First-principles data

Calculations on a (111)-oriented LiYSn surface in F-43m (another termination) with DFT (PBE) yield a surface formation energy of 1.23 J/m².
With r2SCAN meta-GGA, we obtain for a (2-1-12)-oriented MgAu₈ surface in P-31m a surface formation energy of 0.95 J/m².
With r2SCAN meta-GGA, we obtain for the (331) surface of half-Heusler MgNiBi in F-43m (no spin) a surface formation energy of 0.95 J/m².
With r2SCAN meta-GGA, we obtain for a (10-12)-oriented HfBe₂ surface in P6/mmm a surface formation energy of 2.51 J/m².
Calculations on a (0001)-oriented Th₃N₄ surface in R-3m with r²SCAN+rVV10 yield a surface formation energy of 1.33 J/m².
With r2SCAN meta-GGA, we obtain for the (001) surface of KPt2P2 in C2/m a surface formation energy of 0.36 J/m².
With r2SCAN meta-GGA, we obtain for a (100)-oriented cubic Laves phase ZrV₂ surface a surface formation energy of 2.10 J/m².
Calculations on the (0001) surface of Hf4CS in P63/mmc with r2SCAN meta-GGA yield a surface formation energy of 1.62 J/m².
Calculations on a (112)-oriented Nb₃Au₂ surface in I4/mmm with r²SCAN+rVV10 yield a surface formation energy of 2.25 J/m².
Calculations on the (110) surface of KFe(CN)3 in Fm-3m (no spin) with r²SCAN+rVV10 yield a surface formation energy of 0.99 J/m².
Calculations on the (001) surface of KIr2BeB in I4mm with r2SCAN meta-GGA yield a surface formation energy of 0.46 J/m².
With r²SCAN+rVV10, we obtain for the (01-11) surface of Tc2H in P-3m1 a surface formation energy of 2.95 J/m².
With r2SCAN meta-GGA, we obtain for a (11-26)-oriented LiY₂Rh₃ surface in R-3m a surface formation energy of 1.53 J/m².
With r2SCAN meta-GGA, we obtain for a (100)-oriented ZrNF surface in P2₁/c a surface formation energy of 0.82 J/m².
With r²SCAN+rVV10, we obtain for a (10-13)-oriented Au₃In₂ surface in P-3m1 a surface formation energy of 0.98 J/m².
With r2SCAN meta-GGA, we obtain for a (110)-oriented BaRh₂ surface in P4₃32 a surface formation energy of 1.03 J/m².
With DFT (PBE), we obtain for the (110) surface of ThOs in Pm-3m a surface formation energy of 1.05 J/m².
With r²SCAN+rVV10, we obtain for a (111)-oriented CaScPd₂ surface in Fm-3m a surface formation energy of 1.24 J/m².
Calculations on a (201)-oriented CoRhO₂(OH)₂ surface in Pm (nonmagnetic calculation) with r²SCAN+rVV10 (remark: may be polar) yield a surface formation energy of 1.99 J/m².
With DFT (PBE), we obtain for the (001) surface of BaCaSi in P4/nmm a surface formation energy of 0.41 J/m².
With r2SCAN meta-GGA, we obtain for a (210)-oriented NaBaPtSb surface in F-43m a surface formation energy of 0.00 J/m².
Calculations on a (310)-oriented body-centered cubic V surface with r2SCAN meta-GGA yield a surface formation energy of 2.69 J/m². In the lab, V (bcc, Im-3m) shows a mean surface energy of 2.5 J/m².
Calculations on a (31-1)-oriented CaN surface in C2/m with r²SCAN+rVV10 yield a surface formation energy of 0.76 J/m².
With r2SCAN meta-GGA, we obtain for a (11-21)-oriented Be₂ThN₂ surface in P-3m1 a surface formation energy of 1.49 J/m².
With r2SCAN meta-GGA, we obtain for the (10-11) surface of K2Pd3Sb in R-3m a surface formation energy of 0.57 J/m².
Calculations on a (001)-oriented D022 VNi₃ surface (nonmagnetic calculation) with DFT (PBE) yield a surface formation energy of 2.57 J/m².
Calculations on the (0001) surface of Zr2HgBiN in P3m1 with r2SCAN meta-GGA yield a surface formation energy of 0.13 J/m².
With r²SCAN+rVV10, we obtain for the (001) surface of Ge2TeSeS2 in P1 a surface formation energy of 0.42 J/m².
With r2SCAN meta-GGA, we obtain for a (110)-oriented ZrZn₂Al surface in P4/mmm a surface formation energy of 1.85 J/m².
Calculations on the (310) surface of LiPt in Pm-3m with r²SCAN+rVV10 yield a surface formation energy of 1.57 J/m².
With r²SCAN+rVV10, we obtain for the (001) surface of KRu2As2 in I4/mmm (another cut) a surface formation energy of 0.70 J/m².
Calculations on a (001)-oriented Y₃H₅Se surface in P4/nmm with r²SCAN+rVV10 yield a surface formation energy of 0.34 J/m².